PBE+U predicts that Fe2KRb2O4 [#63] has a magnetic moment of 0.11 μB/atom.